Computed values

When a neutral Cu-on-Ga antisite (site 3 of 3) in Ca2Ni3CuGa4 in P-4m2 (30-atom cell, from the pure elements) is calculated with PET-OMat-S (machine-learned potential), the defect formation enthalpy ΔHf is 1.0 eV.
When a neutral Ti vacancy (site 1 of 2) in CaTi4O8 in R-3m (26-atom cell, from the pure elements) is calculated with r2SCAN, the defect formation enthalpy ΔHf is 7.6 eV.
When the point defect V_{N} (q = 0) (next to 4 Ta) in Ta₃NbC₂N₂ in P3m1, No. 156 (32 atoms per supercell, pure elements as reference) is calculated with r2SCAN, the defect formation enthalpy ΔHf is 2.2 eV.
We ran PBEsol on a neutral Cu-on-Fe antisite in Hf3Fe2Cu in P4/mmm (24-atom cell, from the pure elements) and found that its defect formation enthalpy ΔHf is 0.6 eV.
We ran PBEsol on the point defect V_{Al} (q = 0) (site 2 of 3) in FeCo₄Al₅ in P4/mmm, No. 123 (40 atoms per supercell, pure elements as reference) and found that its defect formation enthalpy ΔHf is 3.7 eV.
We ran r2SCAN on the point defect Fᵢ (q = 0) in Sr₂AgAuO₄ in C2/m, No. 12 (24 atoms per supercell, pure elements as reference) and found that its defect formation enthalpy ΔHf is -1.4 eV.
When the point defect Hᵢ (q = 0) in Cd₇HgSe₇Te in P3m1, No. 156 (48 atoms per supercell, pure elements as reference) is calculated with r2SCAN (remark: doubtful), the defect formation enthalpy ΔHf is 1.9 eV.
We ran PET-OMat-S (machine-learned potential) on the point defect V_{Te} (q = 0) (site 2 of 3) in Mo₄Se₅Te₃ in Pm, No. 6 (24 atoms per supercell, pure elements as reference) (remark: doubtful: it includes the strain energy of another functional's geometry) and found that its defect formation enthalpy ΔHf is 2.3 eV.
When a neutral S-on-Se antisite in MgZn2S2Se in Cm (36-atom cell, from the pure elements) is calculated with SG4, the defect formation enthalpy ΔHf is -0.2 eV.
We ran PBEsol on the point defect V_{Ta} (q = 0) (site 1 of 2) in HfTaNbC₃ in P3m1, No. 156 (48 atoms per supercell, pure elements as reference) and found that its defect formation enthalpy ΔHf is 5.7 eV.
We ran MACE-MPA-0 (machine-learned potential) on the point defect V_{Sr} (q = 0) in SrCa₂WN₄ in Pmn2₁, No. 31 (32 atoms per supercell, pure elements as reference) and found that its defect formation enthalpy ΔHf is 3.9 eV.
When the point defect V_{Pd} (q = 0) (site 3 of 3) in RhPd₃Ge₄ in Pm, No. 6 (32 atoms per supercell, pure elements as reference) is calculated with rev-vdW-DF2 (remark: doubtful: it includes the strain energy of another functional's geometry), the defect formation enthalpy ΔHf is 1.4 eV.
We ran r2SCAN on the point defect Hᵢ (q = 0) in MgIr₂In in P4/mmm, No. 123 (32 atoms per supercell, pure elements as reference) and found that its defect formation enthalpy ΔHf is -0.2 eV.
We ran LDA on the point defect Al_{Sb} (q = 0) (site 2 of 2) in Al₄PAsSb₂ in R3m, No. 160 (32 atoms per supercell, pure elements as reference) (remark: doubtful: it includes the strain energy of another functional's geometry) and found that its defect formation enthalpy ΔHf is 2.0 eV.
When the point defect Si_{Ge} (q = 0) (site 7 of 7) in Ge₇Si₅ in Pm, No. 6 (24-atom host supercell, Si-rich regime) is calculated with LDA (remark: doubtful: it includes the strain energy of another functional's geometry), the defect formation enthalpy ΔHf is 0.1 eV.
When the point defect Cuᵢ (q = 0) in CdHgSeTe in P3m1, No. 156 (48 atoms per supercell, pure elements as reference) is calculated with LDA (remark: doubtful: it includes the strain energy of another functional's geometry), the defect formation enthalpy ΔHf is 1.4 eV.
We ran LDA on the point defect V_{Ga} (q = 0) (next to 2 P and 2 Sb) in Ga₃Al₄P₃Sb₄ in Cm, No. 8 (42 atoms per supercell, pure elements as reference) (remark: doubtful: it includes the strain energy of another functional's geometry) and found that its defect formation enthalpy ΔHf is 2.7 eV.
We ran PBEsol on a neutral As-on-Zr antisite in ZrTiAs2 in R3m (28-atom cell, from the pure elements) and found that its defect formation enthalpy ΔHf is 3.1 eV.
When the point defect Cd_{Sn} (q = 0) (site 2 of 2) in CdSn₃Se₄ in R-3m, No. 166 (32 atoms per supercell, pure elements as reference) is calculated with PET-MAD-S 1.6 (machine-learned potential), the defect formation enthalpy ΔHf is -0.4 eV.
When the point defect V_{Te} (q = 0) (site 3 of 8) in HfZr₂PtTe₈ in P3m1, No. 156 (36 atoms per supercell, pure elements as reference) is calculated with r2SCAN+D3(BJ)+SOC (remark: doubtful: it includes the strain energy of another functional's geometry), the defect formation enthalpy ΔHf is 3.0 eV.
When the point defect Bᵢ (q = 0) in Zr₄IrGa in I422, No. 97 (24 atoms per supercell, pure elements as reference) is calculated with SG4 (remark: doubtful: it includes the strain energy of another functional's geometry), the defect formation enthalpy ΔHf is 0.1 eV.
When the point defect Siᵢ (q = 0) in SnSi₄ in Imma, No. 74 (50-atom host supercell, Si-rich regime) is calculated with mBEEF (remark: doubtful: it includes the strain energy of another functional's geometry), the defect formation enthalpy ΔHf is 3.9 eV.
We ran r2SCAN on a neutral Cu-on-Ti antisite in Cu2Ti3CrS8 in R-3m (28-atom cell, from the pure elements) (remark: not the ground state) and found that its defect formation enthalpy ΔHf is 4.2 eV.
When the point defect Oᵢ (q = 0) in In₆AlP₅Sb₂ in P1, No. 1 (28 atoms per supercell, pure elements as reference) is calculated with LDA (remark: doubtful: it includes the strain energy of another functional's geometry), the defect formation enthalpy ΔHf is -3.3 eV.
When the point defect V_{Se} (q = 0) in Sc₂SeS in P6₃/mmc, No. 194 (32 atoms per supercell, pure elements as reference) is calculated with PBEsol, the defect formation enthalpy ΔHf is 4.2 eV.
When the point defect Ta_{W} (q = 0) (next to 1 Mo and 7 Ta) in Ta₅W₆Mo in Immm, No. 71 (24 atoms per supercell, pure elements as reference) is calculated with PBEsol, the defect formation enthalpy ΔHf is 0.2 eV.
We ran rMS-RPBEl on the point defect Pbᵢ (q = 0) in IrCoPbO₆ in P312, No. 149 (27 atoms per supercell, pure elements as reference) (remark: doubtful: it includes the strain energy of another functional's geometry) and found that its defect formation enthalpy ΔHf is 1.1 eV.
We ran PET-OMAD-S (machine-learned potential) on the point defect Ir_{Pt} (q = 0) (site 2 of 3) in IrPt₃Ge₄ in Pm, No. 6 (32 atoms per supercell, pure elements as reference) and found that its defect formation enthalpy ΔHf is 0.2 eV.
We ran PBEsol on a neutral Ni vacancy (10-fold site) in LaNi6Cu6 in C2/m (26-atom cell, from the pure elements) and found that its defect formation enthalpy ΔHf is 1.4 eV.
When the point defect Sᵢ (q = 0) in Ge₆SSe₃Te₂ in P1, No. 1 (36 atoms per supercell, pure elements as reference) is calculated with PBEsol, the defect formation enthalpy ΔHf is 1.3 eV.
We ran LDA on the point defect V_{P} (q = 0) (site 5 of 7) in InGaAl₅P₇ in R3m, No. 160 (42 atoms per supercell, pure elements as reference) (remark: doubtful: it includes the strain energy of another functional's geometry) and found that its defect formation enthalpy ΔHf is 4.2 eV.
We ran HSE06 on a neutral Ru-on-Hf antisite in HfRuRhIn in F-43m (32-atom cell, from the pure elements) (remark: doubtful: it includes the strain energy of another functional's geometry) and found that its defect formation enthalpy ΔHf is 4.2 eV.